Calculated properties

silver gallium germanide AgGa2Ge (space group P4/mmm, tetragonal) by DFT (r2SCAN) (remark: doubtful: it relaxed to a cell whose proportions differ from the given one's by over 8%) → (ρλ)_avg over directions 8.075 10⁻¹⁶ Ω m², basal-plane resistivity scaling figure of merit (ρ_0λ) 8.471 10⁻¹⁶ Ω m², ρ_0λ along c 7.385 10⁻¹⁶ Ω m², Poisson's ratio ν_H in the Hill approximation 0.470, v_L (polycrystal) 3.280 km s⁻¹, transverse elastic wave velocity in the polycrystal 0.779 km s⁻¹